* trigonal Ag2GaAlO4 [P-3m1, trigonal]: PBE volume 11.9 Å^3/atom